Crystal & Symmetry & Theory & Remark & Heat of formation [eV per atom] \\
\hline
Ti2AlCu & P4mm & PBEsol & - & -0.24 \\
RuCoIrPtSi8 & Pmm2 & PBEsol & - & -0.51 \\
Mg3Pb3Zn2S8 & C2/m & MACE-MPA-0+D3(BJ) (machine-learned potential) & - & -0.93 \\
NbSi3C2Ge2 & P3m1 & rVV10 & - & 0.21 \\
ordered Ta0.5Nb0.5P & P-6 & PBE & - & -0.45 \\
ordered Ge0.7Si0.3 & R3m & PET-OMat-S (machine-learned potential) & - & 0.02 \\
IrPtGeSi & Pmn21 & PBEsol & - & -0.61 \\
Ge2SnC3 & P3m1 & PBEsol & - & 0.66 \\
ordered PbZr0.5Ti0.5O3 & P4/mmm & r2SCAN & doubtful: it includes the strain energy of another functional's geometry & -2.63 \\
Ca6SnO8 & Fm-3m & SevenNet-0 (machine-learned potential) & - & -2.76 \\
TiPdSi4 & R-3m & PBE & - & -0.28 \\
SrAu5 & P6/mmm & vdW-DF-cx & doubtful: it includes the strain energy of another functional's geometry & -0.43 \\